DFT results

Compound, Case, Functional, Remark, Log10 of the uptake rate on W(110) over that on TiO2 (150 °C), Log10 of the uptake rate on W(110) over that on TiO2 (250 °C), Log10 of the uptake rate on W(110) over that on TiO2 (350 °C)
"bare tungsten(110) versus amorphous TiO₂, OH coverage 4.1 nm⁻²", "initial uptake of tetrakis(dimethylamido)hafnium after the inhibitor 3-hexyne (100 Pa; a full layer wherever it stays), precursor partial pressure 10 Pa", transition-state theory on r2SCAN+rVV10 (no better than guessing on published processes), "this method missed its lab check on sticking probabilities; first steps on ideal surfaces, not a film's selectivity; one patch of a glass that a learned potential made; this approach missed its lab check on selectivity; uptake on TiO2 is rough; uptake on W(110) is rough", -9.2, -19.9, -18.4